First-principles data

| Compound | Method | Result |
|---|---|---|
| CH₃C(CH₃)NCHCH adspecies on the Al termination of NiAl(100) | rev-vdW-DF2 | shortest bond from adsorbate C to surface Al 2.00 Å; shortest bond from adsorbate N to surface Al 1.99 Å; longest C-C bond length within the adsorbate 1.54 Å; longest C-N bond length within the adsorbate 1.48 Å |
| CH₂CH₂NCH₂ adspecies on the Al termination of Ni₂Al₃(101̄1) | rev-vdW-DF2 | shortest bond from adsorbate C to surface Al 2.06 Å; shortest bond from adsorbate N to surface Al 1.97 Å; C-C bond length within the adsorbate 1.55 Å; longest C-N bond length within the adsorbate 1.51 Å |